Calculated properties

r2SCAN+SOC predicts that the (0 1 0) face of CdHg2S2Se (Cmc2_1, No. 36) (3.6 Å film) (remark: doubtful: it includes the strain energy of another functional's geometry) has an E_surf of 0.21 J m-2.

r²SCAN gives the (1 0 0) face of Cd4HgSeTe4 (Imm2, No. 44) (6.8 Å film) an E_surf of 0.27 J m-2.

PBEsol predicts that the (11-20) surface of Ga3PSb2 (P3m1) (4.2 Å film) has an E_surf of 0.45 J m-2.

LDA predicts that the (100) surface of LaSeCl (Pnma) (15.0 Å film) (remark: doubtful: it includes the strain energy of another functional's geometry) has an E_surf of 0.90 J m-2.

HSE06 predicts that the (11-20) face of AuCuGa2O4 (P-6m2, No. 187) (7.5 Å film) has an E_surf of 0.97 J m-2.

PBEsol predicts that the (0 0 1) face of Ti3Zn2N (P4_132, No. 213) (5.1 Å film) has an E_surf of 2.41 J m-2.

HSE06 predicts that the (1 0 0) face of LaYBi (P4/nmm, No. 129) (11.5 Å film) (remark: doubtful: it includes the strain energy of another functional's geometry) has an E_surf of 0.95 J m-2.

r²SCAN gives the (0 0 1) face of KAl2NbO6 (C2/c, No. 15) (11.3 Å film) (remark: doubtful: it includes the strain energy of another functional's geometry) an E_surf of 1.17 J m-2.

r²SCAN gives the (100) surface of RbO2F2 (C2/m) (6.7 Å film) (remark: doubtful: it includes the strain energy of another functional's geometry) an E_surf of 0.03 J m-2.

HSE06 predicts that the (0 1 0) face of double perovskite Ca2CoTeO6 (11.2 Å film) has an E_surf of 1.43 J m-2.

PBEsol+D3(BJ) predicts that the (11-20) face of Hg2ZnSe3 (P3m1, No. 156) (6.3 Å film) (remark: doubtful: it includes the strain energy of another functional's geometry) has an E_surf of 0.53 J m-2.

r²SCAN predicts that the (1 0 0) face of MgIrZn2 (I4/mmm, No. 139) (5.7 Å film) has an E_surf of 1.60 J m-2.

PBEsol gives the (11-20) face of Nb3WC4 (R-3m, No. 166) (7.8 Å film) an E_surf of 3.23 J m-2.

WC predicts that the (10-10) face of Mg5In (R32, No. 155) (9.5 Å film) (remark: doubtful: it includes the strain energy of another functional's geometry) has an E_surf of 0.82 J m-2.

HSE06 gives the (110) surface of Pd4Cu5 (I4/mmm) (17.0 Å film) (remark: doubtful: it includes the strain energy of another functional's geometry) an E_surf of 1.37 J m-2.

HSE06 predicts that the (0 1 0) face of GaAl4As2Sb3 (Cm, No. 8) (6.3 Å film) has an E_surf of 0.69 J m-2.

PET-OMat-S (machine-learned potential) gives the (1 1 0) face of BaCa2Mg (P4mm, No. 99) (8.7 Å film) an E_surf of 0.34 J m-2.

vdW-DF2 predicts that the (1 1 0) face of FePt4Pd (P4/mmm, No. 123) (3.9 Å film) (remark: doubtful: it includes the strain energy of another functional's geometry) has an E_surf of 1.43 J m-2.

HSE06 predicts that the (10-10) face of RhCo2NiAl4 (R-3m, No. 166) (4.7 Å film) (remark: doubtful: it includes the strain energy of another functional's geometry) has an E_surf of 2.27 J m-2.

BEEF-vdW predicts that the (10-10) face of Mg6PtGa2 (P-62m, No. 189) (20.1 Å film) (remark: doubtful: it includes the strain energy of another functional's geometry) has an E_surf of 0.85 J m-2.

MACE-MPA-0 (machine-learned potential) gives the (0001) face of C40 NbSi2 (P6_222, No. 180) (8.8 Å film) an E_surf of 1.95 J m-2.

r²SCAN predicts that the (10-10) surface of Ti2PtAl3 (P63/mmc) (8.9 Å film) (remark: doubtful: it includes the strain energy of another functional's geometry) has an E_surf of 1.68 J m-2.

LDA predicts that the (0 0 1) face of Ti3Cu2Al4 (C2/m, No. 12) (6.8 Å film) (remark: doubtful: it includes the strain energy of another functional's geometry) has an E_surf of 1.92 J m-2.

r²SCAN predicts that the (10-10) surface of Mg2NiSi (P63/mmc) (7.1 Å film) has an E_surf of 1.49 J m-2.

HISS predicts that the (1 0 0) face of PtNi6Zn2 (C2/m, No. 12) (11.3 Å film) (remark: doubtful: it includes the strain energy of another functional's geometry) has an E_surf of 0.80 J m-2.

HSE06 gives the (0 1 0) face of Ti3AuAl2 (Cmmm, No. 65) (5.9 Å film) (remark: doubtful: it includes the strain energy of another functional's geometry) an E_surf of 1.99 J m-2.

MACE-MPA-0 (machine-learned potential) gives the (1 1 0) face of Ti2Nb2CN3 (P4/mmm, No. 123) (10.8 Å film) an E_surf of 1.30 J m-2.

r²SCAN gives the (100) surface of IrAgGe2 (Pmn21) (5.5 Å film) (remark: doubtful: it includes the strain energy of another functional's geometry) an E_surf of 0.90 J m-2.

r2SCAN+rVV10+SOC predicts that the (1 0 1) face of Pd2AgCu3 (P4/mmm, No. 123) (5.7 Å film) has an E_surf of 1.96 J m-2.

HSE06 predicts that the (110) surface of Rh2ZnGe (Fm-3m) (6.3 Å film) (remark: doubtful: it includes the strain energy of another functional's geometry) has an E_surf of 1.35 J m-2.

r²SCAN gives the (1 1 0) face of Hf5Ru4Ni (P4/mmm, No. 123) (9.0 Å film) an E_surf of 2.27 J m-2.

HSE06 predicts that the (0 1 0) face of HgZn4SeTe4 (Cm, No. 8) (4.3 Å film) has an E_surf of 0.18 J m-2.